First-principles data

According to SevenNet-l3i5 (machine-learned potential), CsMgAuSe2 (space group P2/c) has a min. optical phonon freq. at Γ (imag. as negative) of 17.56 cm⁻¹.